Crystal, System, Method, Remark, Result
"NH2/H-terminated AlN(10-10) (one NH2 on each top-layer Al, one H on each top-layer N)", "C atom (in C2H3O2, which has no bond to the surface; bonded to 2 O and C) of reacted acetic acid (split into C2H3O2 (with no bond to the surface) and H (on N)), coverage 1.08 per nm²", HSE06 ΔSCF on r2SCAN+rVV10 geometries, "its lab check passed, but had no case like this; other products may be lower", "C 1s core-level binding energy (CLBE, from the surface's pre-adsorption vacuum level, aligned to one measured peak) 292.25 eV"
Ru(0001)-(2×2) with 0.25 ML of O in hcp sites, "C atom (bonded to 2 H, O and C; one of 3 alike) of intact adsorbed (3-aminopropyl)triethoxysilane, coverage 0.57 per nm²", PBEsol ΔSCF on r2SCAN+rVV10 geometries, "its lab check passed, but had no case like this; the hole is probably overscreened in this small cell", "C 1s BE (vs. EF, one-point calibration to experiment) 287.13 eV"
α-cristobalite SiO2(101) with 4.9 single silanols per nm², "C atom (in C9H24N3O3Zr; bonded to 3 H and N; one of 3 alike) of the adsorbed product of the step O-Zr(NEtMe)3* + O3 → O-Zr(NEtMe)2(NMeCHMe-OOOH)* (earlier: Zr(NEtMe)4 binds at O-H and loses NEtMe as HNEtMe), coverage 0.61 per nm²", HSE06 ΔSCF on r2SCAN+rVV10 geometries, "its lab check passed, but had no case like this; the product may have lower forms", "C 1s core-level binding energy (CLBE, from the surface's pre-adsorption vacuum level, aligned to one measured peak) 290.71 eV"
hydroxylated (0001) surface of α-Al2O3 with a bridging OH density of 15.3 nm⁻², "C atom (in a molecule with no bond to the surface; bonded to 2 H and 2 C; one of 2 alike) of intact adsorbed Ru(EtCp)2, coverage 0.73 per nm²", PBEsol ΔSCF on r2SCAN+rVV10 geometries, "its lab check passed, but had no case like this", "C 1s core-level binding energy (CLBE, from the surface's pre-adsorption vacuum level, aligned to one measured peak) 289.71 eV"
"ZrO2(-111) (monoclinic, hydroxylated, bridging OH at 4.5 nm⁻²)", "C atom (bonded to 3 H and C) of intact adsorbed butanal, coverage 0.75 per nm²", PBEsol ΔSCF on r2SCAN+rVV10 geometries, "its lab check passed, but had no case like this; a bond of the surface opens", "C 1s core-level binding energy (CLBE, from the surface's pre-adsorption vacuum level, aligned to one measured peak) 289.94 eV"
bare monoclinic HfO2(001), "C atom (bonded to 3 H and In; one of 2 alike) of intact adsorbed InMe3, coverage 0.95 per nm²", PBEsol ΔSCF on r2SCAN+rVV10 geometries, "its lab check passed, but had no case like this; the surface is metastable, as it has a lower form", "C 1s core-level binding energy (CLBE, from the surface's pre-adsorption vacuum level, aligned to one measured peak) 289.38 eV"
"TiO2(001) (anatase, hydroxylated, terminal OH at 4.7 nm⁻²)", "C atom (bonded to 3 H and C; C-C 1.49 Å) of intact adsorbed acetylacetone (enol), coverage 0.78 per nm²", r2SCAN ΔSCF on r2SCAN+rVV10 geometries, the real surface's full reconstruction is left out, "C 1s core-level binding energy (CLBE, from the surface's pre-adsorption vacuum level, aligned to one measured peak) 290.45 eV"
β-Si3N4(0001) surface with 6.0 NH2 and 6.0 NH groups per nm², "C atom (in a molecule with no bond to the surface; bonded to 3 H and C; one of 2 alike) of intact adsorbed Ru(EtCp)2, coverage 0.67 per nm²", HSE06 ΔSCF on r2SCAN+rVV10 geometries, "its lab check passed, but had no case like this", "C 1s core-level binding energy (CLBE, from the surface's pre-adsorption vacuum level, aligned to one measured peak) 289.13 eV"